Calculated properties

Formula; Space group; Case; Method; Work function [eV]
Ta3MoNi2; Fmm2; (100) facet, non-spin-polarized; DFT (r2SCAN); 4.30
ZrGaAl2; P4/mmm; (111) facet; DFT (r2SCAN); 4.34
In5Te6; C2/m; (10-1) facet; r2SCAN+rVV10; 4.70
TiVB3; Cmcm; (151) facet; DFT (r2SCAN); 4.22
Rh5Bi8; P-1; (100) facet; DFT (r2SCAN); 4.03
Y2Cu2O2(OH)SeS; R-3m; (0001) surface; r2SCAN+D4; 1.62
Zr3SnC2; P63/mmc; (10-10) surface; DFT (r2SCAN); 3.61
Ir4SnSb3; Pmmn; (112) facet; DFT (r2SCAN); 4.50
Mg3Pd4Si; P4/mmm; (104) facet; DFT (r2SCAN); 4.27
anti-CdI2-type Ti2O; P-3m1; (0001) surface; DFT (r2SCAN); 4.47
TiNbN2; R-3m; (10-14) surface; DFT (r2SCAN); 2.87
Sm5Ag2Sb; I4/mcm; (102) facet; r2SCAN+rVV10; 3.16
Mn3Co4Al; I4/mmm; (102) facet; DFT (r2SCAN); 4.01
BaCu4O4; P4/nbm; (221) facet; DFT (r2SCAN); 4.42
Lu5Ir4Ge10; P4/mbm; (310) facet; DFT (r2SCAN); 4.62
VW; Pm-3m; (211) facet; DFT (PBEsol); 4.17
Ti3Cr2Tc2; R-3m; (01-12) surface; DFT (r2SCAN); 3.44
Ca3Sc3AlSi2; Fmmm; (001) facet; DFT (r2SCAN); 2.28
Ca2NiSi3; Fmmm; (010) facet, non-spin-polarized; DFT (r2SCAN); 1.93
Cu2Te3; C2/m; (111) facet; r2SCAN+rVV10; 4.83
Fe4CoGa2; R-3m; (10-17) facet; DFT (r2SCAN); 4.66
LiBaPd; P4/nmm; (001) facet; DFT (r2SCAN); 2.21
CuSn4S8; F-43m; (110) facet; DFT (r2SCAN); 6.06
ThGa4; P6/mmm; (0001) facet; DFT (r2SCAN); 4.61